Calculated properties

At the harmonic transition-state theory on RPBE//rev-vdW-DF2 level, the reaction Ni(dmap)2* → Ni(dmap)* + dmap* on Al/Ni-terminated NiAl(110) precovered with 1.8 dmap per nm² (1.64 nm² cell, dmap: 1-dimethylamino-2-propoxide) (remark: the layer rearranges into a higher form than its reference, and a lower one may exist; the search may have missed a lower arrangement of the layer; DFT didn't follow the whole path; may be too fast, as any rise to the separated fragments isn't counted; the reactant is unbound in this method, so this means little) shows a log10(k1/s⁻¹), forward step, T = 200 °C of -6.8, a log10(k1/s⁻¹), forward step, T = 300 °C of -3.4 and a log10(k1/s⁻¹), forward step, T = 400 °C of -1.1.
At the harmonic transition-state theory on r²SCAN+rVV10//rev-vdW-DF2 level, the dissociation of adsorbed PF into adsorbed F and P on Al/Ru-terminated RuAl(110) (remark: the same calculation in rev-vdW-DF2 missed its lab check on barriers; the slab's lower magnetic state isn't used) shows a log10(k1/s⁻¹), forward step, T = 200 °C of 11.2, a log10(k1/s⁻¹), forward step, T = 300 °C of 11.4, a log10(k1/s⁻¹), forward step, T = 400 °C of 11.5 and a log10 kb (s⁻¹ per site, unit coverages) at 300 °C of 6.3.